Simulation summary

At the PBEsol level, Pd7Sn3 (space group C2/m) (+3% biaxial strain in the (001) plane) shows a density of electronic states g(E) within roughly 0.2 eV on either side of the Fermi level of 0.443 states/eV per atom, an energy difference ΔE with respect to the unstrained lattice of 17.18 meV per atom and a ⟨σ_∥⟩ (tension positive) of 4.685 GPa.